Computed values

Compound & Space group & Theory & Remark & Average nearest-neighbor distance at the 4-coordinate Bi site [Å] \\
\hline
InAl$_5$P$_2$Bi$_4$ & No. 8 & r2SCAN & - & 2.738 \\
InGaAl4Bi4P2 & Cm & r2SCAN & - & 2.740 \\
Ag$_3$BiO$_4$ & No. 215 & r2SCAN & doubtful & 2.048 \\